Simulation summary

## TlSbO$_{3}$ (space group P$\bar{3}$1c, no. 163)
r2SCAN+rVV10 results
mass density: 7.21 g/cc
energy relative to competing phases: -82 meV/atom
cohesive energy: 4.17 eV/atom